Computed values

* amorphous HfO$_{2}$ with 6.7 OH/nm², (dimethylamino)dimethyl(octyl)silane adsorbed, surface cell area 2.39 nm²: ωB97M-V//r2SCAN+rVV10 (remark: not checked against measurements; includes a rearrangement of the surface; one patch of a glass that a learned potential made) adsorption energy of the intact molecule, negative when bound -1.87 eV
* methylated amorphous SiO2 (a model of SiOCH), with 2.8 Si-CH3 and 1.4 OH per nm², reaction O-H* + Cu(hfac)2 → O-Cu(hfac)* + Hhfac (Cu(hfac)2 = bis(hexafluoroacetylacetonato)copper) at a full inhibitor layer of (dimethylamino)trimethylsilane (bound by SiMe3(NMe2) + H* → SiC3H9* + C2H7N; 0.7 per nm²), 1.45 nm² cell: r2SCAN+rVV10 (remark: not checked against measurements; one patch of a glass that a learned potential made; the slab may have a lower form) E(separated products) − E(separated reactants) 1.11 eV
* TiN(100) (clean surface), Mo(CO)6 adsorbed on a full inhibitor layer of benzaldehyde (bound by benzaldehyde → benzaldehyde*; 2.2 per nm²), 10 Pa gas pressure, 1.78 nm² cell: transition-state theory on optB88-vdW//r2SCAN+rVV10 (remark: not checked against measurements; its electronic state is in doubt; with estimated vibrations) log10 θ$_{mol}$,eq (fractional, non-reactive) at 250 °C -6.4
* bare (0001) face of ruthenium, bis(cyclopentadienyl)cobalt adsorbed on a full inhibitor layer of bis(dimethylamino)dimethylsilane (bound by SiMe2(NMe2)2 → SiC6H17N2* + ½ H2; 1.9 per nm²), surface cell area 1.57 nm²: r2SCAN+rVV10 smallest adsorbate–inhibitor H–H separation 2.22 Å, Δz of the precursor's Co from the undisturbed layer's top heavy atom, positive above it 1.3 Å, Bader net charge of the adsorbate 0.02 e
* bare (110) face of tungsten, reaction HfCp(NMe2)3 → C11H22HfN3* + H* (by C-H scission; HfCp(NMe2)3 = (cyclopentadienyl)tris(dimethylamido)hafnium) at a full inhibitor layer of butyltrihydroxysilane (bound by Si(nBu)(OH)3 → SiC4H11O3* + ½ H2; 5.4 per nm²), 10 Pa gas pressure, 1.48 nm² cell: transition-state theory on r2SCAN+rVV10 (remark: not checked against measurements; a surface atom is drawn up, over an unknown barrier; from a constrained structure, not a true saddle; its electronic state is in doubt; with estimated vibrations) log10 A (s⁻¹), reaction from the adsorbed state, 250 °C 8.2, log10 of the first-order rate constant for reaction of the adsorbed species, in s⁻¹, at 250 °C -85.4